The reaction Ge-Se + NH3 → Ge-NH2 + H-Se of one molecule with one Ge-Se bond in a-GeSe₂ (at one 2.35 Å bond picked as typical, with the attacked Ge bonded to 4 Se, and the leaving Se to 2 Ge at an angle of 107° to the bond) was studied in r2SCAN on r2SCAN+rVV10 geometries (remark: not checked against measurements; a learned potential made the glass), where its reactant complex energy with respect to the isolated molecule and the empty glass equals 0.09 eV.
The reaction Si-O + H2 → Si-H + H-O of one molecule with one Si-O bond in a-Al₂SiO₅ (at one 1.64 Å bond picked as typical, with the attacked Si bonded to 4 O, and the leaving O to 1 Si and 2 Al at angles of 128° and 132° to the bond) was studied in r2SCAN+rVV10 (remark: not checked against measurements; a learned potential made the glass; the search is unsure in glasses with a metal), where its reactant complex energy with respect to the isolated molecule and the empty glass equals 0.08 eV.
Within r2SCAN on r2SCAN+rVV10 geometries, the reaction Si-H + CH3OH → Si-OCH3 + H2 of one molecule with one Si-H bond in a-SiC:H with 42 at.% H (modeled as Si₄₀C₄₄H₆₀) (at one 1.48 Å bond picked as typical, with the attacked Si bonded to 1 H and 3 C, and the leaving H to 1 Si) (remark: not checked against measurements; the glass is a bond-switching model) is found to have a reactant complex energy with respect to the isolated molecule and the empty glass of 0.36 eV.
The reaction Si-CH3 + H2S → Si-SH + CH4 of one molecule with one Si-CH3 bond in porous OSG (SiCOH) network of composition Si₂₇C₁₈O₄₅H₅₄ with three Si atoms for every two methyl groups (at one 1.84 Å bond picked as typical, with the attacked Si bonded to 3 O and 1 C, and the leaving C to 3 H and 1 Si at angles of 110°, 111° and 111° to the bond) was studied in r2SCAN+rVV10 (remark: not checked against measurements; the glass is a bond-switching model), where its reactant complex energy with respect to the isolated molecule and the empty glass equals -0.36 eV.
Within rev-vdW-DF2 on r2SCAN+rVV10 geometries, the reaction Sn-O + CH3OH → Sn-OCH3 + H-O of one molecule with one Sn-O bond in a-SnO₂ (at one 2.09 Å bond picked for a low product, with the attacked Sn bonded to 6 O, and the leaving O to 3 Sn at angles of 106° and 124° to the bond) (remark: not checked against measurements; a learned potential made the glass; other bonds change too; the search is unsure in glasses with a metal) is found to have a reactant complex energy with respect to the isolated molecule and the empty glass of 0.88 eV.
Within PBE0-D3(BJ) on r2SCAN+rVV10 geometries, the reaction Zn-O + H2 → Zn-H + H-O of one molecule with one Zn-O bond in a-ZnSnO₃ (at one 1.99 Å bond picked as typical, with the attacked Zn bonded to 4 O, and the leaving O to 4 Zn at angles of 90°, 109° and 113° to the bond) (remark: not checked against measurements; a learned potential made the glass; the search is unsure in glasses with a metal) is found to have a reactant complex energy with respect to the isolated molecule and the empty glass of 1.08 eV.
The reaction Si-Si + HCl → Si-Cl + H-Si of one molecule with one Si-Si bond in hydrogenated amorphous silicon, with 10% H (modelled as H12Si108) (at one 2.29 Å bond picked as typical, with the attacked Si bonded to 1 H and 3 Si, and the leaving Si to 4 Si at angles of 103°, 113° and 123° to the bond) was studied in r2SCAN+rVV10 (remark: not checked against measurements; a learned potential made the glass; some cells of the glass have a lower form), where its reactant complex energy with respect to the isolated molecule and the empty glass equals 0.90 eV.
Within rev-vdW-DF2 on r2SCAN+rVV10 geometries, the reaction Se-Se + HCl → Se-Cl + H-Se of one molecule with one Se-Se bond in a-As₂Se₃ (at one 2.35 Å bond picked as typical, with the attacked Se bonded to 1 Se and 1 As, and the leaving Se to 1 Se and 1 As at an angle of 103° to the bond) (remark: not checked against measurements; a learned potential made the glass) is found to have a reactant complex energy with respect to the isolated molecule and the empty glass of -0.22 eV.